First-principles data

LAK on r2SCAN geometries run on ZnO (P63mc) with Hf on 2.08% of the Zn sites (8.8×10²⁰ cm⁻³), periodic array of neutral dopants, at the undoped r2SCAN lattice, no spin-orbit coupling (remark: not checked against measurements) finished: Fermi level above the conduction band edge (undoped host with as many electrons in jellium) = 1.442 eV
r2SCAN run on tetragonal BaTiO3, substitutional zinc on the barium site (ZnBa) (remark: the perfect host is probably unstable at 0 K) finished: Bader charge of the Zn atom (defect charge 0) = 1.33 e
r2SCAN+rVV10 run on amorphous SiC:H dielectric whose H atomic fraction is 42% (represented by Si40C44H60), reaction Si-H + HF → Si-F + H2 of one molecule with one Si-H bond, at one 1.49 Å bond selected for a low transition-state energy, attacked Si coordinated by H (1.49 Å) and three C (1.86, 1.90 and 1.92 Å), leaving H by 1 Si (remark: barely checked against measurements; the glass is a bond-switching model; probably about 0.2 eV too low, to judge by coupled cluster on molecules) finished: transition-state energy (relative to the free gas and the empty glass) = 0.76 eV, activation barrier (from the molecule's lowest state beside the bond) = 1.18 eV
ωB97M-V//ωB97X-D3(BJ) run on gas-phase dissociation of the weakly bound complex CH3CCl3⁻ into CH3CCl2 and Cl⁻, parent molecule: 1,1,1-trichloroethane (remark: not checked against measurements) finished: dissociation energy at 0 K = 0.41 eV
r2SCAN+rVV10 run on tetragonal (P42/nmc) Hf0.75Zr0.25O2 with uncompensated vacancies on 1.56% of the O sites, stress-free, one quasi-random Hf24Zr8O63 cell finished: mean Bader charge of Hf = 2.74 e, mean Bader charge of Zr = 2.56 e, mean Bader charge of O = -1.37 e
LDA on PBEsol geometries run on TiSi2 (space group Fddd), randomly distributed substitutional C on Si sites, 18% of Si sites, equivalent to 11.9 per 100 total lattice sites (remark: the lattice partly rebuilt itself on relaxing) finished: density of states at the Fermi level = 0.43 states/(eV atom)
r2SCAN+rVV10 run on Y_Hf–V_O pair at the 180° domain wall lying in the (010) plane of the polar o-phase (Pca2₁) of HfO2, sign change of the tetragonal order parameter at a locally Pbca wall, polar sheets in register, charge +1 defect at (x, y, z) = (0, 0, 0) and (-0.25, -0.25, 0.25) of the nonpolar parent cell, 3-fold O site, one such defect every 53 Å² of wall, O crosses the metal plane during wall migration (remark: not checked against measurements) finished: barrier for the same area of wall without the defect = 0.826 eV
HSE06-D3(BJ) run on β-Si3N4(0001) functionalized with NH2 at 6.0/nm² and NH at 6.0/nm², band of the N-H stretch of hydrogen-bonded NH bonded to two Si (the lower in wavenumber of 2 such; one mode per cell) at the reacting site after the step N-H* + SiMe3Cl → N-SiMe2Cl* + CH4, cell covering 1.5 square nanometres (remark: such values missed their lab check in r2SCAN+rVV10; the product may have lower forms) finished: harmonic wavenumber = 3215 cm-1
ωB97M-V//r2SCAN+rVV10 run on a-WO3 surface (4.1 OH nm⁻²) representing the native oxide of tungsten, reaction BuPO3H2 → O2P(OH)Bu* + H* (by O-H scission; BuPO3H2 = butylphosphonic acid), cell footprint 1.46 nm² (remark: r2SCAN+rVV10 missed its lab check on barriers; a lower path may exist; one patch of a glass that a learned potential made) finished: activation barrier (from the adsorbed state) = 0.55 eV, transition-state energy (relative to the separated reactants) = -1.01 eV
r2SCAN+rVV10 run on initially clean Cu(100) after adsorption of 1.0 Cl atoms per nm², simulation cell with a 1.01 nm² cross-section parallel to the surface finished: mean Bader charge before the modification (surface Cu bonded to 1 Cl of the added atoms) = -0.02 e, mean Bader charge after the modification (surface Cu bonded to 1 Cl of the added atoms) = 0.13 e, mean length of the intact back bonds to Cu before the modification (surface Cu bonded to 1 Cl of the added atoms) = 2.499 Å, mean length of the intact back bonds to Cu after the modification (surface Cu bonded to 1 Cl of the added atoms) = 2.526 Å
transition-state theory on rev-vdW-DF2//r2SCAN+rVV10 (no better than guessing on published processes) run on bare Cu(111) versus amorphous HfO2 with 6.7 OH per nm², initial uptake of trichloro(cyclopentadienyl)hafnium with no inhibitor, precursor at 10 Pa (remark: this method missed its lab check on sticking probabilities; first steps on ideal surfaces, not a film's selectivity; one patch of a glass that a learned potential made; the limits are for a further step that takes 1 s or no time; this approach missed its lab check on selectivity; uptake on HfO2 may be too high) finished: lower limit of log10 of the uptake rate on Cu(111) over that on HfO2 (150 °C) = -9.6, lower limit of log10 of the uptake rate on Cu(111) over that on HfO2 (250 °C) = -11.2, lower limit of log10 of the uptake rate on Cu(111) over that on HfO2 (350 °C) = -12.2, upper limit of log10 of the uptake rate on Cu(111) over that on HfO2 (150 °C) = -0.1, upper limit of log10 of the uptake rate on Cu(111) over that on HfO2 (250 °C) = -0.6, upper limit of log10 of the uptake rate on Cu(111) over that on HfO2 (350 °C) = -1.3
RPBE on rescaled rev-vdW-DF2 geometries run on one Sn atom filling a monovacancy 3.1 Å beneath the W(100) surface (remark: the same calculation in rev-vdW-DF2 missed its lab check on pure metals) finished: substitution energy (Sn taken from solid α-Sn, W returned to solid W) = 1.83 eV, segregation energy (from the like site 4.6 Å deep, negative if this site is favored) = -0.43 eV
r2SCAN+rVV10 run on freestanding 6-cation-layer (100) slab cleaved from bulk C2/m β-Ga2O3, indexed on a 12.2 × 3.0 × 5.8 Å cell, 2×1 cell, with 2 × (O replaced by NH) on each face per 35 Å² cell (remark: not checked against measurements) finished: effective coordination number in cation layer 1 (counted from the surface, mean of both faces) = 4.5, effective coordination number in cation layer 2 (counted from the surface, mean of both faces) = 4.9, effective coordination number in cation layer 3 (counted from the surface, mean of both faces) = 4.9
r2SCAN+rVV10 run on SF6 adsorbate on a bare α-Al2O3(0001) slab, undissociated, 0.73 molecules/nm² finished: deformation energy of the surface = 0.09 eV, deformation energy of the adsorbate = 0.13 eV, interaction energy of the deformed adsorbate and surface = -0.69 eV, nonlocal dispersion term of the adsorption energy = -0.23 eV
scalar-relativistic CCSD(T) run on Sn–Ta pair (neutral atoms, isolated), lowest state found, referenced to the free atoms (remark: not checked against measurements; lacks spin-orbit coupling, which matters here) finished: interaction energy (2.2 Å apart) = -0.871 eV, interaction energy (2.4 Å apart) = -1.759 eV
harmonic transition-state theory on rev-vdW-DF2 run on the reaction HCHO* → HCO* + H* on Rh(211) (remark: this method missed its lab check on barriers) finished: log10 of the forward rate constant in s⁻¹ (200 °C) = 11.9, log10 of the forward rate constant in s⁻¹ (300 °C) = 12.1, log10 of the forward rate constant in s⁻¹ (400 °C) = 12.3, log10 of the backward rate constant in s⁻¹ (300 °C, per site at unit coverages) = 7.5, log10 of the reaction probability per collision from the gas (300 °C) = 0.0